Calculated properties

InGaZnO4 [P2/m], Hf–O defect pair (Hf_In–O_i), Ga and Zn ordered in rows, charge +2, spin 1/2, on the In site with 6 O at a mean 2.19 Å, about Cs symmetry, nucleus: In with 6 O at 2.16 to 2.24 Å, 4.76 Å from the atom with the most spin / DFT-HSE06 / quadrupole coupling eQVzz/h of ¹¹⁵In: 186 MHz / field-gradient asymmetry η: 0.54 / net spin on the atom (in its Voronoi cell): 0.000 electrons
Cu [Fm-3m], extrinsic-type stacking fault on the (111) plane / LDA on r2SCAN geometries (remark: not checked against measurements) / fault energy: 52.4 mJ/m²
F-terminated Si(100)-(2×1) (one F per dimer atom), Mo atom (bonded to 2 O and 2 Cl) of intact adsorbed MoO2Cl2, adsorbate coverage of 0.85 per nm² / PBEsol ΔSCF on r2SCAN+rVV10 geometries (remark: its lab check passed, but had no case like this; its calibration, in a metal, may not carry over; a bond of the surface opens; less sure, as electrons probably drifted into a level that the hole pulls down; less sure for a transition metal in a compound) / core-level Mo 3d5/2 binding energy (from the vacuum level of the adsorbate-free surface, calibrated to one measured line): 236.82 eV
bare alpha-Al2O3 (0001), C atom (bonded to 3 H and N; one of 4 alike) of intact adsorbed W(NtBu)2(NMe2)2, adsorbate coverage of 0.73 per nm² / HSE06 ΔSCF on r2SCAN+rVV10 geometries (remark: not checked against measurements) / core-level C 1s binding-energy shift (relative to C bonded to 3 H and N in gaseous W(NtBu)2(NMe2)2): -0.01 eV
elementary step CH3N(C)CH3* + * → CH3N(C)CH2* + H* on Rh(111) / harmonic transition-state theory on optB88-vdW//rev-vdW-DF2 (remark: the same calculation in rev-vdW-DF2 missed its lab check on barriers) / log10 of the forward rate constant in s⁻¹ (200 °C): 0.1 / log10 of the forward rate constant in s⁻¹ (300 °C): 2.2 / log10 of the forward rate constant in s⁻¹ (400 °C): 3.7 / log10 of the backward rate constant in s⁻¹ (300 °C, per site at unit coverages): 6.8
antipolar orthorhombic (Pbca) HfO2 with Lu on 6.25% of the cation sites and Ta on 6.25% of the cation sites, stress-free, one quasi-random Hf28Lu2Ta2O64 cell / r2SCAN+rVV10 (remark: not checked against measurements) / shortest edge of the pseudocubic cell: 4.995 Å / middle edge of the pseudocubic cell: 5.052 Å / longest edge of the pseudocubic cell: 5.220 Å
cleavage of hydrogen from surface-bound CH3NH2, with CH2NH2 and H both staying adsorbed, on tetragonal MoSi2(112) terminated by silicon / RPBE//rev-vdW-DF2 (remark: the barrier may be too low, as DFT didn't follow the whole path) / activation barrier from the adsorbed reactant: 1.69 eV / energy of the transition state relative to the gas-phase reactant: 0.96 eV
metal-ferroelectric-metal stack of (001)-oriented Pca2_1 HfO2 and Si-terminated CoSi2(001) at zero bias, 8 cation planes thick, fluorite-type CoSi2 strained to fit the film, abrupt single-domain model, polarization counted from cubic fluorite, planes counted from the interface that the polarization points away from / r2SCAN+rVV10 (remark: not checked against measurements; the electrode is strained by up to 5.6%) / mean cation Bader charge in cation plane 7: 2.65 e / mean cation Bader charge in cation plane 8: 2.31 e
bixbyite-structure In2O3(111) fluorinated to 3.4 F per nm², reaction InI2* + F* → In vacancy + InFI2(g) at a top In atom (originally bonded to 3 O and 3 F), simulation cell with a 1.78 nm² cross-section parallel to the surface / RPBE//r2SCAN+rVV10 (remark: not checked against measurements; a state may be metastable) / desorption energy of the etch product: 2.41 eV
dehydrated amorphous SiO2 with 1.4 free OH groups per nm² and strained, exposed Si atoms, reaction PCl3 → PCl2* + Cl* (opening one of the surface's Si-O bonds), 1.45 nm² supercell, gas pressure 10 Pa / transition-state theory on HSE06-D3(BJ)//r2SCAN+rVV10 (remark: r2SCAN+rVV10 missed its lab check on sticking probabilities; one patch of a glass that a learned potential made; the slab has a lower form) / Arrhenius activation energy of the reaction from the adsorbed state (250 °C): 0.45 eV / log10 of the rate constant of the reaction from the adsorbed state in s⁻¹ (250 °C): 7.0 / log10 of the reverse rate constant in s⁻¹ (250 °C): -2.2 / log10 of the forward rate per site in s⁻¹, ignoring the reverse reaction (250 °C): 1.2
bare Ru(0001), reaction [C2H5O]* + Ru(EtCp)2 → EtCp* + [C2H5O]Ru(EtCp) (Ru(EtCp)2 = bis(ethylcyclopentadienyl)ruthenium) at a full inhibitor layer of ethanol (bound by EtOH → C2H5O* + ½ H2; 5.7 per nm²), 1.57 nm² cell, gas at 10 Pa / transition-state theory on rev-vdW-DF2//r2SCAN+rVV10 (remark: not checked against measurements; from a constrained structure, not a true saddle; the separated products may be too high; the top may be a constrained point on the way into the layer; with estimated vibrations) / log10 of the net rate per site in s⁻¹, ignoring competing reactions (150 °C): -29.8 / log10 of the net rate per site in s⁻¹, ignoring competing reactions (250 °C): -24.4 / log10 of the net rate per site in s⁻¹, ignoring competing reactions (350 °C): -20.7
amorphous Si3N4 with surface densities of 4.3 NH2 and 4.3 NH per nm², reaction N-H* + MoO2Br2 → N-MoO2Br* + HBr at a full inhibitor layer of acetylacetone (enol) (bound by Hacac + NH2* → C5H7O2* + NH3; 3.4 per nm²), cell footprint 1.16 nm² / r2SCAN+rVV10 (remark: an unconfirmed saddle; one patch of a glass that a learned potential made; the slab has a lower form) / reacting Mo-N distance at the transition state: 2.01 Å / reacting N-H distance at the transition state (shorter of two): 1.80 Å / reacting N-H distance at the transition state (longer of two): 4.08 Å / reacting Mo-Br distance at the transition state: 2.79 Å / reacting H-Br distance at the transition state: 1.48 Å